First-principles data

At the DFT-HSE06 level, interstitial Mo in Si2CN4 [Aea2] (remark: a lower state may be missing; this method missed its lab check on levels) shows a full width at half maximum of the emission band at 300 K for electron capture at charge +1 of 0.69 eV.